rev-vdW-DF2 predicts that CF3 adsorbed on the clean C54 TiSi2(001) surface (adsorbed as the whole molecule, 0.64 per square nanometre) (remark: the thin slab distorts; the surface is metastable, as it has a lower form) has a shortest F-Ti bond length between adsorbate and surface of 2.27 Å.